Computed values

## Tl2HgAuCl6 (space group C2/m)
r²SCAN+rVV10 results
electron density-of-states effective mass: 9.2 m_0
effective density of states in the conduction band at 300 K: 7e+20 per cm³
splitting between the lowest CB and the next like-spin CB: 1.24 eV
effective mass of a hole (m*_h): 7.2 m_0
density of states effective mass of holes: 7.0 m_0
effective density of states for holes at T = 300 K: 4.7e+20 per cm³

## monoclinic KIn2UCl8 (space group P2/m, #10)
r²SCAN+rVV10 results
electron density-of-states effective mass: 3.7 m_0
effective density of states in the conduction band at 300 K: 1.8e+20 per cm³
splitting between the lowest CB and the next like-spin CB: 0.01 eV
opposite-spin CB edge relative to the overall CB minimum: 0.48 eV
effective mass of a hole (m*_h): 5.9 m_0
density of states effective mass of holes: 8.3 m_0